triclinic C8H32Mg2N2O24 (P-1) by r2SCAN+rVV10 → shortest H–O bond length 0.97 angstrom, shortest C–O bond length 1.25 angstrom, shortest N–C bond length 1.33 angstrom, shortest Mg–O bond length 2.04 angstrom
cubic Cu3MgMn4O12 (Im-3) by r2SCAN+U → shortest Mn–O bond length 1.89 angstrom, shortest Cu–O bond length 1.94 angstrom, shortest Mg–O bond length 2.50 angstrom
monoclinic La3Pt2Sn4 (C2/m) by DFT (r2SCAN) → shortest Pt–Sn bond length 2.65 angstrom, shortest La–Pt bond length 3.18 angstrom, shortest La–Sn bond length 3.35 angstrom
PaRuAsH (P4/nmm) by DFT (r2SCAN) → shortest Pa–H bond length 2.38 angstrom, shortest Ru–As bond length 2.52 angstrom
monoclinic Ca2FeIrO6 (P21/c) by r2SCAN+U → shortest Ir–O bond length 1.93 angstrom, shortest Fe–O bond length 1.99 angstrom, shortest Ca–O bond length 2.31 angstrom
monoclinic Ti5Ta2Nb4 (C2/m) by DFT (r2SCAN) → shortest Ta–Nb bond length 2.76 angstrom, shortest Ti–Nb bond length 2.79 angstrom, shortest Ti–Ti bond length 2.84 angstrom
monoclinic Cu(VO)2(PO4)2 (P21/c) by r2SCAN+U → shortest P–O bond length 1.52 angstrom, shortest V–O bond length 1.65 angstrom, shortest Cu–O bond length 1.94 angstrom
tetragonal Cs2SrCaBi2 (P-4m2) by r2SCAN+rVV10 → shortest Ca–Bi bond length 3.31 angstrom, shortest Sr–Bi bond length 3.31 angstrom, shortest Cs–Bi bond length 3.90 angstrom
Hf3IrAl3Ge2 (P-62m) by DFT (r2SCAN) → shortest Ir–Al bond length 2.55 angstrom, shortest Al–Ge bond length 2.60 angstrom, shortest Hf–Ir bond length 2.75 angstrom
triclinic C30H18N10PtS6 (P-1) by r2SCAN+rVV10 → shortest N–H bond length 1.03 angstrom, shortest C–H bond length 1.08 angstrom, shortest C–N bond length 1.17 angstrom, shortest C–C bond length 1.36 angstrom, shortest C–S bond length 1.66 angstrom, shortest Pt–S bond length 2.39 angstrom
tetragonal La2Ni3PdGa4 (P-4m2) by DFT (r2SCAN) → shortest Ni–Ga bond length 2.40 angstrom, shortest Pd–Ga bond length 2.49 angstrom, shortest La–Ga bond length 3.23 angstrom
tetragonal La3Pt2B2N3 (I4/mmm) by DFT (r2SCAN) → shortest B–N bond length 1.44 angstrom, shortest Pt–B bond length 2.30 angstrom, shortest La–N bond length 2.53 angstrom
triclinic Mg2In (P-1) by DFT (r2SCAN) → shortest Mg–In bond length 3.08 angstrom
HfZr6Zn2 (P-1) by DFT (r2SCAN) → shortest Zr–Zn bond length 2.94 angstrom, shortest Hf–Zr bond length 2.98 angstrom
Nb10Ge7 (P-31m) by DFT (r2SCAN) → shortest Nb–Ge bond length 2.52 angstrom, shortest Nb–Nb bond length 2.70 angstrom
trigonal Ca10(O2)(PO4)6 (P-3) by DFT (r2SCAN) → shortest O–O bond length 1.51 angstrom, shortest P–O bond length 1.54 angstrom, shortest Ca–O bond length 2.32 angstrom
Y2Co2Ge3 (Cmcm) by DFT (r2SCAN) → shortest Co–Co bond length 2.39 angstrom, shortest Co–Ge bond length 2.44 angstrom, shortest Y–Co bond length 2.88 angstrom, shortest Y–Ge bond length 2.93 angstrom
rhombohedral Na6TiI8 (R-3m) by r2SCAN+U+rVV10 → shortest Ti–I bond length 2.99 angstrom, shortest Na–I bond length 3.17 angstrom
orthorhombic LaMgIn2 (Cmcm) by DFT (r2SCAN) → shortest In–In bond length 2.92 angstrom, shortest Mg–In bond length 3.02 angstrom, shortest La–In bond length 3.34 angstrom
trigonal Cs3LaBi2O6 (P-3m1) by r2SCAN+rVV10 → shortest Bi–O bond length 2.05 angstrom, shortest La–O bond length 2.41 angstrom, shortest Cs–O bond length 3.14 angstrom
orthorhombic KTl2Cl3 (Immm) by r2SCAN+rVV10 → shortest K–Cl bond length 3.09 angstrom, shortest Tl–Cl bond length 3.16 angstrom
triclinic C20H34N2NiO4P2S4 (P-1) by r2SCAN+rVV10 → shortest H–C bond length 1.08 angstrom, shortest N–C bond length 1.34 angstrom, shortest C–C bond length 1.38 angstrom, shortest C–O bond length 1.45 angstrom, shortest P–O bond length 1.59 angstrom, shortest P–S bond length 1.99 angstrom
trigonal RbKThBr6 (P-31c) by r2SCAN+rVV10 → shortest Th–Br bond length 2.84 angstrom, shortest K–Br bond length 3.26 angstrom, shortest Rb–Br bond length 3.39 angstrom
double perovskite Sr2LuIrO6 by DFT (r2SCAN) → shortest Ir–O bond length 1.96 angstrom, shortest Lu–O bond length 2.16 angstrom, shortest Sr–O bond length 2.55 angstrom
tetragonal YZr2Ga9 (P4/mmm) by DFT (r2SCAN) → shortest Ga–Ga bond length 2.88 angstrom, shortest Zr–Ga bond length 2.88 angstrom, shortest Y–Ga bond length 2.93 angstrom
VO(S2O7)(SO4) (P-1) by r2SCAN+rVV10 → shortest S–O bond length 1.42 angstrom, shortest V–O bond length 1.54 angstrom
Sc4CPSe2 (P2/m) by DFT (r2SCAN) → shortest Sc–C bond length 2.36 angstrom, shortest Sc–P bond length 2.57 angstrom, shortest Sc–Se bond length 2.70 angstrom
monoclinic NdIBr2 (C2/m) by r2SCAN+rVV10 → shortest Nd–Br bond length 2.89 angstrom, shortest Nd–I bond length 3.12 angstrom
monoclinic Mn2Ta2O7 (C2/m) by r2SCAN+U → shortest Ta–O bond length 1.84 angstrom, shortest Mn–O bond length 2.09 angstrom
triclinic C16H30Si2 (P-1) by r2SCAN+rVV10 → shortest C–H bond length 1.09 angstrom, shortest C–C bond length 1.31 angstrom, shortest Si–C bond length 1.87 angstrom
KIBrF (R3m) by r2SCAN+rVV10 → shortest I–F bond length 2.22 angstrom, shortest I–Br bond length 2.61 angstrom, shortest K–F bond length 2.63 angstrom
Na4Sc3SbSe8 (R-3m) by DFT (r2SCAN) → shortest Sc–Se bond length 2.74 angstrom, shortest Sb–Se bond length 2.83 angstrom, shortest Na–Se bond length 2.94 angstrom